r2SCAN+rVV10 gives the band of the Si-O stretch of OH bonded to Si (mixed with the bend of OH bonded to Si; motion of the slab's own bonds; the higher in wavenumber of 2 such; one mode per cell) at the reacting site before the step O-H* + O-Hf(NEtMe)3* → (O)2Hf(NEtMe)2* + HNEtMe (earlier: Hf(NEtMe)4 binds at O-H and loses NEtMe as HNEtMe) on amorphous SiO$_2$ with 4.1 OH/nm² (cell covering 1.5 square nanometres) (remark: one small patch, and a learned potential made the glass) a mean length of the stretching bonds of 1.602 Å, a Cartesian force constant between the bond's two atoms (along the bond) of 29.9 eV/Å² and a share of the named motion in the band of 47 %.

DFT (PBEsol) gives the band of the N-H stretch of hydrogen-bonded NH bonded to two Si (one mode per cell) at the reacting site before the step N-H* + Hf(NMe2)4 → N-Hf(NMe2)3* + HNMe2 on amorphous Si3N4 with 4.3 NH2 and 4.3 NH per nm² (1.2 nm² cell) (remark: one small patch, and a learned potential made the glass) a mean length of the stretching bonds of 1.032 Å.

r2SCAN+rVV10 gives the band of the symmetric C-H stretch of CH3 bonded to three Mo (one mode per cell) at the reacting site after the step AlMe3 → AlMe2* + Me* on bare (110)-oriented Mo (cell covering 1.1 square nanometres) (remark: the product may have lower forms) a mean length of the stretching bonds of 1.119 Å and a Cartesian force constant between the bond's two atoms (along the bond) of 24.0 eV/Å².

r2SCAN+rVV10 predicts that the band of the O-H stretch of OH bonded to Hf and Zr (one mode per cell) at the reacting site after the step O-H* + ZrCl4 → O-ZrCl3* + HCl on hydroxylated ($\bar{1}$11) face of monoclinic-phase HfO$_2$ with singly coordinated OH at 2.3 nm⁻² and bridging OH at 2.3 nm⁻² (cell covering 1.3 square nanometres) (remark: the product may have lower forms) has a mean length of the stretching bonds of 0.963 Å and a Cartesian force constant between the bond's two atoms (along the bond) of 48.6 eV/Å².